| Compound | Symmetry | System | Functional | Remark | Result |
|---|---|---|---|---|---|
| NaAlP$_2$Se$_6$ | - | neutral Al vacancy in a sheet, 40 atoms per supercell | r2SCAN meta-GGA | - | net spin moment of the cell 3 μB; largest spin moment on one atom 0.200 μB |
| CrPS4 | C2/m | Sb substituting for P, 1 in 6 | r2SCAN meta-GGA | - | net spin moment of the cell 18 μB; largest spin moment on one atom 2.854 μB |
| Rb$_2$Mn$_3$S$_4$ | No. 12 | neutral Mn vacancy (site 1 of 2), 36 atoms per supercell | DFT (PBEsol) | not the ground state | net spin moment of the cell 53 μB; largest spin moment on one atom 4.177 μB |
| V$_3$MnGa$_2$C$_2$ | No. 156 | Ti atom occupying a Mn lattice site, substitution level 1/4 | DFT (PBEsol) | doubtful | net spin moment of the cell 4.621 μB |
| NbCo$_4$Cu | No. 216 | Zn atom occupying a Co lattice site, substitution level 1/16 | r2SCAN+rVV10 | doubtful | net spin moment of the cell 20.2 μB |
| Ag2MnSnS4 | I-4 | Bi substituting for Sn, 1 in 4 | r2SCAN+rVV10 | - | net spin moment of the cell 0.963 μB; largest spin moment on one atom 4.282 μB |
| MgZn$_6$Se$_5$Te$_2$ | No. 160 | Fe atom occupying a Zn lattice site (site 2 of 6), substitution level 1/18 | DFT (PBEsol) | doubtful: the moment doesn't fit the electron count, so bands are partly filled on this k-mesh | net spin moment of the cell 3.707 μB; largest spin moment on one atom 2.942 μB |
| rhombohedral KNbO3 | R3m | Ca substituting for Nb, 1 in 7 | r2SCAN+rVV10 | - | net spin moment of the cell 3 μB; largest spin moment on one atom 0.650 μB |
| Fr$_2$MgH$_4$ | No. 139 | neutral H self-interstitial, 35 atoms per supercell | PBEsol+SOC | - | net spin moment of the cell 0.975 μB; largest orbital moment on one atom, in size 0.007 μB |
| chalcopyrite MgSiP2 | I-42d | Rh substituting for Mg, 1 in 16 | r2SCAN meta-GGA | - | net spin moment of the cell 1 μB; largest spin moment on one atom 0.410 μB |
| Ga$_6$N$_2$P$_3$As | No. 156 | Te atom occupying an As lattice site, substitution level 1/4 | r2SCAN meta-GGA | doubtful: the moment doesn't fit the electron count, so bands are partly filled on this k-mesh | net spin moment of the cell 0.556 μB; largest spin moment on one atom 0.037 μB |
| Ba$_3$Cr$_2$S$_6$ | No. 167 | Cs atom occupying a Ba lattice site, substitution level 1/12 | r2SCAN meta-GGA | not the ground state | net spin moment of the cell 23 μB; largest spin moment on one atom 2.961 μB |